Simulation summary

Q: What does CHGNet 0.3.0 (machine-learned potential) give for V2NbHfO8 [P2/m] (+4.5% (001) biaxial strain, out-of-plane dimension fixed)?
A: The energy relative to the unstrained cell is 58.63 meV/atom and the mean in-plane stress, positive in tension is 16.85 GPa.

Q: What does PBE+D3(BJ) give for zinc-blende ZnSe [F-43m] (+3% (111) biaxial strain, out-of-plane dimension fixed)?
A: The energy relative to the unstrained cell is 16.96 meV/atom and the mean in-plane stress, positive in tension is 4.047 GPa.

Task: estimate the PBEsol result for rutile SnO2 [P42/mnm] (+2% biaxial strain in the (001) plane, other dimensions held).
Answer: energy relative to the unstrained cell 10.68 meV/atom and mean in-plane stress, positive in tension 6.984 GPa

Task: estimate the PBEsol result for NiRuGe2 [Pmn21] ((010) plane strained biaxially by -1%).
Answer: energy relative to the unstrained cell 1.965 meV/atom and mean in-plane stress, positive in tension -2.088 GPa

Task: estimate the PBEsol result for L21 AlFe2V (-3% uniaxial deformation along [001]).
Answer: energy relative to the unstrained cell 12.88 meV/atom and uniaxial stress, positive in tension -12.54 GPa

Task: estimate the SevenNet-l3i5 (machine-learned potential) result for Hf3ZrO8 [P1] (+1.5% shear strain between [010] and [001]).
Answer: energy relative to the unstrained cell 0.706 meV/atom and shear stress 1.277 GPa

Q: What does PET-MAD-S 1.6 (machine-learned potential) give for Sc3CoC4 [Immm] (+4.5% biaxial strain in the (001) plane, other dimensions held)?
A: The energy relative to the unstrained cell is 54.13 meV/atom and the mean in-plane stress, positive in tension is 16.33 GPa.

Q: What does PET-MAD-S 1.6 (machine-learned potential) give for InSc4Y2N7 [R3m] ((11-20) plane strained biaxially by +1%)?
A: The energy relative to the unstrained cell is 3.153 meV/atom and the mean in-plane stress, positive in tension is 3.945 GPa.

Task: estimate the PET-MAD-S 1.6 (machine-learned potential) result for CsRbCl2 [P4/mmm] (-1% biaxial strain in the (001) plane).
Answer: energy relative to the unstrained cell 0.947 meV/atom and mean in-plane stress, positive in tension -0.463 GPa

Q: What does PBE give for a freestanding sheet of ordered W0.5Mo0.5Se2 (+2.25% in-plane uniaxial strain perpendicular to the shortest lattice vector, other dimensions fixed)?
A: The energy relative to the unstrained cell is 5.170 meV/atom and the uniaxial stress, positive in tension is 2.384 N/m.

Task: estimate the PBEsol result for a freestanding sheet of ordered Mg0.5Cd0.5Cl2 (+2% in-plane uniaxial strain perpendicular to the shortest lattice vector, other dimensions fixed).
Answer: energy relative to the unstrained cell 1.538 meV/atom and uniaxial stress, positive in tension 0.641 N/m

Q: What does PET-MAD-S 1.6 (machine-learned potential) give for Sn2TiSi3O12 [P2] ((100) plane strained biaxially by +1%)?
A: The energy relative to the unstrained cell is 0.465 meV/atom and the mean in-plane stress, positive in tension is 0.500 GPa.

Q: What does r²SCAN+D3(BJ) give for BeLiAs [P4/nmm] ((110) plane strained biaxially by +0.75%) (remark: doubtful: the cell isn't fully relaxed)?
A: The energy relative to the unstrained cell is 0.470 meV/atom and the mean in-plane stress, positive in tension is 0.729 GPa.

Task: estimate the CHGNet 0.3.0 (machine-learned potential) result for Zn4S3Se [P3m1] (+1% biaxial strain in the (11-20) plane).
Answer: energy relative to the unstrained cell 1.052 meV/atom and mean in-plane stress, positive in tension 0.812 GPa

Task: estimate the PBEsol result for LuLaSi2O7 [C2] (sheared by +2.25% between the [100] and [010] axes).
Answer: energy relative to the unstrained cell 0.953 meV/atom and shear stress 1.022 GPa

Task: estimate the CHGNet 0.3.0 (machine-learned potential) result for gallium monophosphide (GaP) [R-3m] ((10-10) plane strained biaxially by -1.6%).
Answer: energy relative to the unstrained cell 2.540 meV/atom and mean in-plane stress, positive in tension -1.310 GPa

Q: What does PBEsol give for TaSc3O7 [C2221] ((010) plane strained biaxially by +0.8%)?
A: The energy relative to the unstrained cell is 1.308 meV/atom and the mean in-plane stress, positive in tension is 2.588 GPa.

Task: estimate the PBE result for Sr2ZrTiO6 [I4/m] (-1.5% biaxial strain in the (110) plane).
Answer: energy relative to the unstrained cell 6.800 meV/atom and mean in-plane stress, positive in tension -5.558 GPa

Q: What does PBE give for NiFe2 [P-3m1] ((0001) plane strained biaxially by -2.4%) (remark: doubtful)?
A: The energy relative to the unstrained cell is 18.48 meV/atom.

Task: estimate the revPBE result for zinc aluminate spinel (+3% (001) biaxial strain, out-of-plane dimension fixed).
Answer: energy relative to the unstrained cell 20.20 meV/atom and mean in-plane stress, positive in tension 10.07 GPa

Task: estimate the PET-OMat-S (machine-learned potential) result for Mo2WTa2 [I4mm] ((001) plane strained biaxially by +0.75%).
Answer: energy relative to the unstrained cell 2.364 meV/atom and mean in-plane stress, positive in tension 2.995 GPa

Q: What does PW91 give for bismuth antimonide (BiSb) [R3m] (+4.5% uniaxial deformation along [0001])?
A: The energy relative to the unstrained cell is 4.947 meV/atom and the uniaxial stress, positive in tension is 0.935 GPa.

Q: What does EDIP (force field) give for 10H-carborundum [P3m1] (-1.2% uniaxial deformation along [0001])?
A: The energy relative to the unstrained cell is 1.898 meV/atom and the uniaxial stress, positive in tension is -4.899 GPa.

Q: What does PBE give for HfZr3O8 [P-4m2] (+1.6% uniaxial strain along [110])?
A: The energy relative to the unstrained cell is 3.450 meV/atom and the uniaxial stress, positive in tension is 6.200 GPa.